Computed values

Q: What does r²SCAN-D4//ωB97X-D3(BJ) give for the gas-phase dissociative electron attachment e⁻ + Mg(EtCp)(OH) → Mg(EtCp)⁻ + OH (remark: not checked against measurements)?
A: The thermodynamic threshold (T = 0 K) is 3.63 eV.